At the hybrid DFT (HSE06) level, KAgLa2Cd2F12 (space group P-6) shows a crystallographic density D_x of 5.740 g/cc, an average nearest-neighbor distance of 2.387 angstrom, a unit-cell edge length a of 6.237 angstrom, a unit-cell edge length c of 7.536 angstrom, an avg. distance from K to its 3 NNs of 2.486 angstrom and an avg. distance from Ag to its 3 NNs of 2.372 angstrom.
According to DFT-PBEsol, Zn3RuOs2F18 (space group P3, No. 143) has a crystallographic density D_x of 5.423 g/cc, an average nearest-neighbor distance of 1.915 angstrom, a unit-cell edge length a of 5.166 angstrom, a unit-cell edge length c of 13.51 angstrom, an avg. distance from Os to its 6 NNs of 1.927 angstrom and an avg. distance from Ru to its 6 NNs of 1.954 angstrom.
At the DFT (r2SCAN) level, Nb2ZrVB3 (space group Cm, No. 8) shows a crystallographic density D_x of 6.265 g/cc, an average nearest-neighbor distance of 2.205 angstrom, a unit-cell edge length a of 10.68 angstrom, a cell parameter along the b axis of 3.268 angstrom, a unit-cell edge length c of 5.538 angstrom and a ∠(a, c) of the conventional cell of 98.80 deg.
At the DFT (r2SCAN) level, SrCa3Sc2Ag8Ge6 (space group Fmm2) shows a crystallographic density D_x of 6.185 g/cc, an average nearest-neighbor distance of 2.745 angstrom, a unit-cell edge length a of 8.396 angstrom, a cell parameter along the b axis of 8.460 angstrom, a unit-cell edge length c of 24.14 angstrom and an avg. distance from Ca to its 12 NNs of 3.301 angstrom.